Simulation summary

We ran HSEsol on a (110)-oriented film of gadolinium chromate(V) (GdCrO₄) (about 10 Å thick) and found that its net magnetization is 1.33 Bohr magnetons per atom.
When the (100) surface of VFePtPd (I-4m2, tetragonal) (3.8 Å film) is calculated with HSE06, the net magnetization is 1.60 Bohr magnetons per atom.
We ran r2SCAN+rVV10 on the (100) surface of BaCoSi (P4/nmm, tetragonal) (5.8 Å film) and found that its net magnetization is 0.00 Bohr magnetons per atom.
We ran HSE06 on CoPt₂Ni (I4/mmm, tetragonal) (remark: doubtful: the cells may be in different spin or electronic states, so their differences needn't come from the stated change) and found that its net magnetization is 1.04 Bohr magnetons per atom.
When Fe₅Sn (P-3m1, trigonal) is calculated with r2SCAN, the net magnetization is 2.19 Bohr magnetons per atom.
When the (110) surface of FeZn (P4/mmm, tetragonal) (10.7 Å film) is calculated with PBEsol, the net magnetization is 1.12 Bohr magnetons per atom.
When PtCo3Al4 (Im-3m) is calculated with rVV10, the net magnetization is 0.18 Bohr magnetons per atom.
When the (100) surface of CoVO₄ (Cmcm, orthorhombic) (8.1 Å film) is calculated with r2SCAN (remark: doubtful), the net magnetization is 0.22 Bohr magnetons per atom.
We ran r2SCAN on Fe3Ni8 (C2/m) and found that its net magnetization is 1.30 Bohr magnetons per atom.
When the (100) surface of HfFeGe (I4/mmm, tetragonal) (3.7 Å film) is calculated with PBEsol+SOC, the net magnetization is 0.14 Bohr magnetons per atom.
When CoNi₅ (Cmmm, orthorhombic) is calculated with HSE06, the net magnetization is 0.99 Bohr magnetons per atom.
When FePt2Zn (P4/mmm) is calculated with WC, the net magnetization is 0.85 Bohr magnetons per atom.
We ran LDA on a 2D sheet of CuV₂F₁₂ (P-1, triclinic) (1 layer) and found that its net magnetization is 0.07 Bohr magnetons per atom.
When the (110) surface of Co₂Pt₂Cu (Imm2, orthorhombic) (6.4 Å film) is calculated with PBEsol, the net magnetization is 0.88 Bohr magnetons per atom.
When a (110)-oriented film of CoPt₂Cu (about 8 Å thick, with Ir for the outermost Co) is calculated with vdW-DF2, the net magnetization is 0.46 Bohr magnetons per atom.
We ran vdW-DF on IrNi5 (Cm) and found that its net magnetization is 0.57 Bohr magnetons per atom.
When the (100) surface of CeSbTe (P4/nmm, tetragonal) (8.6 Å film) is calculated with PBEsol, the net magnetization is 0.23 Bohr magnetons per atom.
When Ba₂SrEuPd₄Zn₄ (C2/m, monoclinic) is calculated with PBEsol, the net magnetization is 0.58 Bohr magnetons per atom.
When the (001) surface of CoPd2 (C2/m) (17.8 Å film) is calculated with PBEsol, the net magnetization is 0.88 Bohr magnetons per atom.
When a 2D sheet of tolbachite (copper dichloride) (1 layer) is calculated with PBEsol+D3(BJ), the net magnetization is 0.00 Bohr magnetons per atom.
When Ni₆MnFe₅ (Cm, monoclinic) is calculated with PBEsol, the net magnetization is 1.59 Bohr magnetons per atom.
We ran r2SCAN+rVV10 on MnPtSe₄ (P2/m, monoclinic) and found that its net magnetization is 0.51 Bohr magnetons per atom.
When the (11-20) surface of Ir₃Co (R-3m, rhombohedral) (5.4 Å film) is calculated with PBEsol, the net magnetization is 0.48 Bohr magnetons per atom.
When the (10-10) surface of KCoCl₃ (P6₃/mmc, hexagonal) (17.7 Å film) is calculated with r2SCAN, the net magnetization is 0.60 Bohr magnetons per atom.
We ran LDA+U on elemental erbium (Er) (P6₃/mmc, hexagonal) and found that its net magnetization is 2.07 Bohr magnetons per atom. When it is measured, the saturation moment per atom is 9.1 μB.
We ran r2SCAN on the (010) surface of Ti₂CrCN₂ (Immm, orthorhombic) (8.3 Å film) and found that its net magnetization is 0.45 Bohr magnetons per atom.
We ran MS-PBEl on Ti₃Ir₂CoGa₂Al (Amm2, orthorhombic) and found that its net magnetization is 0.04 Bohr magnetons per atom.
We ran LDA+U on a 2D sheet of Mn₂GeBr₆ (C2/m, monoclinic) (1 layer) and found that its net magnetization is 1.11 Bohr magnetons per atom.
We ran PBEsol on RuCoNi (Pmm2, orthorhombic) and found that its net magnetization is 0.60 Bohr magnetons per atom.
When Mn₂Pd₃Au₆ (C2/m, monoclinic) is calculated with PBEsol, the net magnetization is 0.77 Bohr magnetons per atom.
When the (0001) surface of IrPt₃Ni₃ (R-3, rhombohedral) (8.6 Å film) is calculated with LDA, the net magnetization is 0.34 Bohr magnetons per atom.
When Ba₂OsRhO₆ (R-3, rhombohedral) is calculated with HSE06, the net magnetization is 0.30 Bohr magnetons per atom.